Calculated properties

compound; case; functional; remark; isotropic ¹⁷⁷Hf hyperfine coupling a [MHz]; axial ¹⁷⁷Hf hyperfine coupling b (A∥ = a + 2b) [MHz]
ferroelectric orthorhombic hafnium(IV) oxide; C-for-O substitution next to a C-for-O substitution (CO–CO), charge -1, spin 1/2, on the O site with 4 Hf at a mean 2.18 Å and the O site with 4 Hf at a mean 2.18 Å, about C1 symmetry, nucleus: Hf with 6 O at 2.03 to 2.86 Å and 2 C at 2.16 to 2.19 Å, 2.19 Å from the atom with the most spin; PBEsol on HSE06 geometries; "hardly checked against measurements for such a metal; the electron may be partly the host's own; the orbital term is left out, and may be large; the isotropic part lacks core polarization"; -11.6; -0.67